{"compound": "Y₃As₂Bi", "space_group": "P-3m1, no. 164", "method": "r2SCAN", "calculated E_g [eV]": 0.00}